Computed values

TiNi2Si2 (100) (space group No. 129), 5.4 Å film by vdW-DF3-opt1 (remark: doubtful: it includes the strain energy of another functional's geometry) => surface energy per unit area 2.2 J m⁻²
M'-GdTaO4, Re_Ta, 1 in 4 by r2SCAN => total magnetic moment per cell 30 Bohr magnetons, largest atomic spin magnetic moment 6.763 Bohr magnetons
NbRh2Cu (space group No. 123), neutral Nb_Cu, 32-atom cell, from the pure elements by GAM (remark: doubtful: it includes the strain energy of another functional's geometry) => defect formation enthalpy ΔHf 1.0 eV
Cd3SeTe2 (space group No. 8), neutral V_Se (site 2 of 2), 36-atom cell, from the pure elements by HSE06 (remark: doubtful: it includes the strain energy of another functional's geometry) => defect formation enthalpy ΔHf 3.2 eV